DFT results

Ge1 Ni2 (space group P6$_{3}$/mmc) | revPBE | density of states within about 0.2 eV of the Fermi level: 0.600 states/eV per atom
O4 Ru1 (space group C2/c), under an applied pressure of 6 GPa | r²SCAN+D3(BJ) | electron effective mass: 3.04 electron masses
Al1 Cu2 In1 O4 (space group P$\bar{3}$m1) | LDA | formation energy: -1.70 eV per atom
LiH (space group Fm-3m), +3% uniaxial strain along [110], other dimensions held | PBE | lowest optical phonon at the zone centre (negative if imaginary): 529.0 cm⁻¹
half-Heusler NbCoSn, (001) in-plane biaxial strain of -0.75% | PBEsol | density: 8.880 g/cm³ | mean distance to the nearest neighbour: 2.542 Å | shortest distance from Co to its first shell of neighbours: 2.542 Å | longest distance from Co to its first shell of neighbours: 2.542 Å | strain normal to the (001) plane: 0.486 %; vs measured: unstrained NbCoSn (MgAgAs type, F-43m): density 8.54 g/cm³ (X-ray density)
Al4 Cu1 Rh1 (space group P4/mmm), under an applied pressure of 2.5 GPa | LDA | density of states within about 0.2 eV of the Fermi level: 0.462 states/eV per atom
Al1 In1 Sb2 (space group P$\bar{4}$m2), (110) in-plane biaxial strain of +1% | revPBE | theoretical band gap: 0.46 eV
H2 Li1 Na1 (space group P4/mmm), (001) in-plane biaxial strain of -2% | HSEsol | theoretical smallest direct gap: 4.952 eV
Au1 Pd1 Sn8 (space group C222), (001) in-plane biaxial strain of -0.75% | WC (remark: doubtful) | density of states within about 0.2 eV of the Fermi level: 0.421 states/eV per atom
Li1 Pt1 (space group Pm$\bar{3}$m) | PBE | density of states within about 0.2 eV of the Fermi level: 0.357 states/eV per atom
Ga1 O6 Sc1 Y2 (space group R3) | PBEsol (remark: doubtful) | hole mass (harmonic mean over directions): 2.012 m_e
BNbSi2 (space group R3m), at 8 GPa | rev-vdW-DF2 | density of states within about 0.2 eV of the Fermi level: 0.415 states/eV per atom | mean Fermi velocity: 5.380 10⁵ m/s
Ca1 Nb1 O6 Sc2 (space group R32), under an applied pressure of 3 GPa | PBE | density of states within about 0.2 eV of the Fermi level: 0.441 states/eV per atom
ZrNF (space group P42/mmc) | PBE | theoretical band gap: 0.00 eV
Cs1 F3 Sn1 (space group Pm$\bar{3}$m) | PBEsol | Poisson's ratio (Hill average): 0.332 | longitudinal speed of sound in a polycrystal: 3.791 km/s | transverse speed of sound in a polycrystal: 1.901 km/s | elastic Debye temperature: 230.2 K
PbTi2SnO6 (space group P4/mmm), at 1.5 GPa | PBEsol | theoretical band gap: 1.18 eV
F6 Li2 Mn1 (space group P$\bar{3}$1c), +1.5% uniaxial strain parallel to [0001] | PBEsol+U | magnetic moment: 0.33 μB per atom
Pd1 Si1 V1 (space group P$\bar{6}$2m) | PET-OMat-S (machine-learned potential) (remark: not the ground state) | shear modulus (Hill average): 69.45 GPa | Young's modulus (Hill average): 181.5 GPa | elastic constant C11: 252.6 GPa | elastic constant C12: 107.9 GPa | elastic constant C13: 131.9 GPa | elastic constant C33: 176.4 GPa
Li2 Mg1 (space group Fd$\bar{3}$m), (001) in-plane biaxial strain of +2% | r2SCAN (remark: without LO-TO splitting) | highest zone-center phonon: 491 cm⁻¹
Cl5 K3 Na2 (space group Immm), +1% axial strain along [010] at fixed cross-section | HSE06@PBE | theoretical band gap: 6.37 eV
Pt1 S4 Zr1 (space group P2/m), +1.5% uniaxial strain parallel to [010] | HSE03 | theoretical smallest direct gap: 1.505 eV
Ge1 O8 Si1 Zn4 (space group I$\bar{4}$), +2% uniaxial strain parallel to [110] | PBEsol+D3 | electron effective mass: 0.28 electron masses
ζ′-Ag$_{2}$Ga, under an applied pressure of 1.5 GPa | PBEsol | change in volume: -1.328 %
NaMgAs (space group P4/nmm), at 0.5 GPa | GW (G0W0 from LDA) | theoretical smallest direct gap: 1.695 eV